We ran HISS on an In vacancy near the interface of amorphous HfO2 on amorphous In3GaZn2O8 (3.2 Å into the amorphous In3GaZn2O8 from interface 1) (remark: one site in one model; the glass itself may hold the carrier; the same calculation in HSE06 missed its lab check) and found that its -1/-3 CTL referenced to the VBM of amorphous In3GaZn2O8 is 2.22 eV.
We ran HISS on interstitial H near the a-Al2O3/a-In3GaZn2O8 interface (amorphous In3GaZn2O8 layer, 3.3 Å away from interface 2, bonded to 1 oxygen when the charge is +1, and to 1 indium and 1 zinc when it is -1) (remark: one site in one model; one charge is only metastable; the glass itself may hold the carrier; the same calculation in HSE06 missed its lab check) and found that its +1/-1 CTL referenced to the VBM of amorphous In3GaZn2O8 is 3.24 eV.